Computed values

PBEsol gives FeBO3 (space group R-3c) (on the lattice of ScBO3) a net magnetic moment of 0.99 μB per atom.

AM05 gives orthorhombic ordered AlP0.25As0.75 (space group Pmm2, #25) a mean electron effective mass of 0.30 electron masses.

When unstrained ZnO (wurtzite, P63mc) is measured, the hole mass is 0.58 m_e. r2SCAN predicts that body-centered tetragonal ZnO (+2% biaxial strain in the (001) plane) has a hole mass (harmonic mean over directions) of 0.529 m_e, an energy relative to the unstrained cell of 4.314 meV/atom and a mean in-plane stress, positive in tension of 2.876 GPa.

Measurements on Cu2S (phase not stated) find a density of 5.79 g/cm³. r2SCAN predicts that Cu2S (space group Pn-3m) has a lattice constant a of 4.908 Å, a density of 4.470 g/cm³, a mean distance to the nearest neighbour of 2.125 Å, a shortest distance from S to its first shell of neighbours of 2.125 Å and a longest distance from S to its first shell of neighbours of 2.125 Å.

rev-vdW-DF2 gives monoclinic ordered W0.5Mo0.5O3 (space group P21/m, #11) a hole mass (harmonic mean over directions) of 1.721 m_e.

PBE predicts that orthorhombic ordered Hf0.75Zr0.25 (space group Pmm2, #25) (at 0.5 GPa) has a density of states within about 0.2 eV of the Fermi level of 0.813 states/eV per atom and a mean Fermi velocity of 3.313 10⁵ m/s.

PET-MAD-S 1.6 (machine-learned potential) predicts that PtPd3Ge2Si2 (space group Pm) (+3.38% shear strain between [100] and [010]) has an energy relative to the unstrained cell of 3.922 meV/atom and a shear stress of 2.386 GPa.

SCAN predicts that hexagonal V4CP2 (space group P-62m, #189) has a calculated band gap of 0.00 eV.

r2SCAN predicts that orthorhombic Si2GeO6 (space group C222, #21) has a volume of 14.5 Å³ per atom.

r2SCAN predicts that rock-salt TiN (space group Fm-3m, #225) (remark: without LO-TO splitting) has a highest zone-center phonon frequency of 522 cm⁻¹.

MACE-MPA-0 (machine-learned potential) gives orthorhombic Ti4CN3 (space group Cmmm, #65) (+1.6% uniaxial strain along [001]) an energy relative to the unstrained cell of 3.458 meV/atom and a uniaxial stress, positive in tension of 7.141 GPa.

MACE-MPA-0 (machine-learned potential) predicts that cubic Mn3ZnN (space group Pm-3m, #221) (remark: not the ground state) has a formation energy of -0.29 eV per atom.